Computed values

| Formula | Symmetry | System | Theory | Remark | Bader charge of the As atom in charge state +4 [e] |
|---|---|---|---|---|---|
| cubic ordered Ga0.25Al0.75P | P-43m, no. 215 | As_i defect, alloy with ordered site occupancies | DFT (r2SCAN) | the guest may have taken a host atom's site | 0.36 |